DFT results

Calculations on a neutral Al-on-Mg antisite in CaMgAl4 (F-43m) (48-atom cell) with r2SCAN meta-GGA (remark: doubtful) yield an electronic DOS in a window of about ±0.4 eV centered on the Fermi energy of 0.506 states/eV per atom.

Calculations on the (100) surface of hafnium nickel silicide HfNiSi2 (P4/nmm, #129) (slab thickness = 11.0 Å) with HSE06 hybrid DFT yield a calculated Eg of 0.0 eV.